[PBEsol on r2SCAN geometries] Sb_Ni substitutional defect in amorphous Ni50Ta50, mean over sites (remark: not checked against measurements; a learned potential made the glass; some hops end in hardly any well; only 2 sites gave a value; sites were chosen for an easy hop of the host's atom): barrier to hop into a neighbouring Ni vacancy = 1.42 eV